Calculated properties

Crystal  Space group  Method  Result
Er3Ru2Ge3  Cmcm, #63  DFT (r2SCAN)  Er 5d electron count per atom (filled states) 2.0; band center ε_5d − EF of occupied Er states -2.37 eV; Ru 4d electron count per atom (filled states) 7.5; band center ε_4d − EF of occupied Ru states -2.22 eV; Ge 4s electron count per atom (filled states) 1.3; band center ε_4s − EF of occupied Ge states -9.02 eV
Zr6Cu5Al  Immm, #71  DFT (r2SCAN)  Zr 4d electron count per atom (filled states) 3.2; band center ε_4d − EF of occupied Zr states -1.99 eV; Cu 3d electron count per atom (filled states) 9.6; band center ε_3d − EF of occupied Cu states -3.34 eV; Al 3p electron count per atom (filled states) 2.6; band center ε_3p − EF of occupied Al states -2.50 eV
Mg3HfPt12  P4/mmm, #123  DFT (r2SCAN)  Hf 5d electron count per atom (filled states) 3.0; band center ε_5d − EF of occupied Hf states -3.80 eV; Pt 5d electron count per atom (filled states) 9.0; band center ε_5d − EF of occupied Pt states -3.37 eV
Ga5Al  I4/mcm, #140  DFT (r2SCAN)  Ga 4s electron count per atom (filled states) 1.2; band center ε_4s − EF of occupied Ga states -5.45 eV; Ga 4p electron count per atom (filled states) 1.8; band center ε_4p − EF of occupied Ga states -4.08 eV; Al 3p electron count per atom (filled states) 2.0; band center ε_3p − EF of occupied Al states -4.95 eV
CaPd2Sb  R-3m, #166  DFT (r2SCAN)  Pd 4d electron count per atom (filled states) 9.5; band center ε_4d − EF of occupied Pd states -3.05 eV; Sb 5s electron count per atom (filled states) 1.6; band center ε_5s − EF of occupied Sb states -10.08 eV; Sb 5p electron count per atom (filled states) 3.9; band center ε_5p − EF of occupied Sb states -3.40 eV
Ti6PtGa  Pm-3, #200  DFT (r2SCAN)  Ti 3d electron count per atom (filled states) 2.9; band center ε_3d − EF of occupied Ti states -1.17 eV; Pt 5d electron count per atom (filled states) 8.8; band center ε_5d − EF of occupied Pt states -4.09 eV; Ga 4s electron count per atom (filled states) 1.2; band center ε_4s − EF of occupied Ga states -6.92 eV
AgAlTe2  I-42d  r2SCAN+rVV10  Ag 4d electron count per atom (filled states) 9.9; occupied Ag 4d band centre relative to the VBM -3.70 eV; Al 3p electron count per atom (filled states) 1.8; Te 5s electron count per atom (filled states) 1.7; occupied Te 5s band centre relative to the VBM -11.30 eV; Te 5p electron count per atom (filled states) 4.5
MgSi2  R-3m, #166  DFT (r2SCAN)  Si 3p electron count per atom (filled states) 3.2; band center ε_3p − EF of occupied Si states -4.04 eV
PbZrO3  Cm, #8  DFT (r2SCAN)  Pb 6s electron count per atom (filled states) 1.8; occupied Pb 6s band centre relative to the VBM -5.57 eV; Pb 6p electron count per atom (filled states) 0.9; occupied Pb 6p band centre relative to the VBM -2.87 eV; Zr 4d electron count per atom (filled states) 1.8; occupied Zr 4d band centre relative to the VBM -3.26 eV
KGa(PO4)F  Pna21, #33  DFT (r2SCAN)  P 3p electron count per atom (filled states) 1.1; occupied P 3p band centre relative to the VBM -4.71 eV; O 2p electron count per atom (filled states) 5.0; occupied O 2p band centre relative to the VBM -2.40 eV; F 2p electron count per atom (filled states) 5.6; occupied F 2p band centre relative to the VBM -3.76 eV
Sc5Co2In4  Pbam, #55  DFT (r2SCAN)  In 5p electron count per atom (filled states) 2.5; band center ε_5p − EF of occupied In states -2.48 eV
CsCuCrTeSe2  P21/m, #11  r2SCAN+rVV10  Te 5s electron count per atom (filled states) 1.8; band center ε_5s − EF of occupied Te states -11.41 eV; Te 5p electron count per atom (filled states) 4.6; band center ε_5p − EF of occupied Te states -2.86 eV; Se 4p electron count per atom (filled states) 4.8; band center ε_4p − EF of occupied Se states -2.61 eV
EuScAs  I4/mmm, #139  DFT (r2SCAN)  Eu 5d electron count per atom (filled states) 1.7; Eu 4f electron count per atom (filled states) 6.8; band center ε_4f − EF of occupied Eu states -0.43 eV; Sc 3d electron count per atom (filled states) 1.8; band center ε_3d − EF of occupied Sc states -1.68 eV; As 4s electron count per atom (filled states) 1.5
Ag2PtBr4  Cmce  r2SCAN+rVV10  Ag 4d electron count per atom (filled states) 9.9; occupied Ag 4d band centre relative to the VBM -2.73 eV; Pt 5d electron count per atom (filled states) 8.8; occupied Pt 5d band centre relative to the VBM -2.22 eV; Br 4p electron count per atom (filled states) 5.4; occupied Br 4p band centre relative to the VBM -3.40 eV
BaCaGa4  Immm, #71  DFT (r2SCAN)  Ba 5p electron count per atom (filled states) 5.9; band center ε_5p − EF of occupied Ba states -13.36 eV; Ga 4s electron count per atom (filled states) 1.1; band center ε_4s − EF of occupied Ga states -6.37 eV; Ga 4p electron count per atom (filled states) 2.6; band center ε_4p − EF of occupied Ga states -2.17 eV
TaPd5Ag2  I4/mmm, #139  DFT (r2SCAN)  Ta 5d electron count per atom (filled states) 3.6; band center ε_5d − EF of occupied Ta states -3.51 eV; Pd 4d electron count per atom (filled states) 9.3; band center ε_4d − EF of occupied Pd states -3.18 eV; Ag 4d electron count per atom (filled states) 9.9; band center ε_4d − EF of occupied Ag states -4.52 eV
Ba8AuSb5  I-4, #82  r2SCAN+rVV10  Ba 5p electron count per atom (filled states) 6.0; occupied Ba 5p band centre relative to the VBM -13.40 eV; Au 5d electron count per atom (filled states) 9.9; occupied Au 5d band centre relative to the VBM -3.93 eV; Sb 5s electron count per atom (filled states) 1.8; occupied Sb 5s band centre relative to the VBM -7.66 eV
jeppeite (K2Ti6O13)  C2/m  DFT (r2SCAN)  K 3p electron count per atom (filled states) 6.0; occupied K 3p band centre relative to the VBM -11.04 eV; Ti 3d electron count per atom (filled states) 2.0; occupied Ti 3d band centre relative to the VBM -2.91 eV; O 2p electron count per atom (filled states) 4.9; occupied O 2p band centre relative to the VBM -2.10 eV
Rh2InSi  P4/mmm, #123  DFT (r2SCAN)  Rh 4d electron count per atom (filled states) 8.4; band center ε_4d − EF of occupied Rh states -3.27 eV; In 5s electron count per atom (filled states) 0.9; band center ε_5s − EF of occupied In states -7.30 eV; In 5p electron count per atom (filled states) 2.1; band center ε_5p − EF of occupied In states -4.46 eV
LaHfO2N  I212121  DFT (r2SCAN)  O 2p electron count per atom (filled states) 4.9; occupied O 2p band centre relative to the VBM -3.26 eV; N 2p electron count per atom (filled states) 4.1; occupied N 2p band centre relative to the VBM -1.44 eV
SrIn2P2  P21/m, #11  r2SCAN+rVV10  In 5s electron count per atom (filled states) 1.1; occupied In 5s band centre relative to the VBM -6.06 eV; In 5p electron count per atom (filled states) 1.8; P 3p electron count per atom (filled states) 4.2; occupied P 3p band centre relative to the VBM -2.79 eV
CrRhAs2  Pmc21, #26  DFT (r2SCAN)  Cr 3d electron count per atom (filled states) 5.1; band center ε_3d − EF of occupied Cr states -2.37 eV; Rh 4d electron count per atom (filled states) 8.3; band center ε_4d − EF of occupied Rh states -3.20 eV; As 4s electron count per atom (filled states) 1.6; band center ε_4s − EF of occupied As states -11.95 eV
HfNiCuAl  F-43m  DFT (r2SCAN)  Al 3p electron count per atom (filled states) 2.7; band center ε_3p − EF of occupied Al states -3.30 eV
Y2ScZrSb2  Immm, #71  r2SCAN+rVV10  Sb 5s electron count per atom (filled states) 1.5; band center ε_5s − EF of occupied Sb states -9.97 eV; Sb 5p electron count per atom (filled states) 3.8; band center ε_5p − EF of occupied Sb states -3.25 eV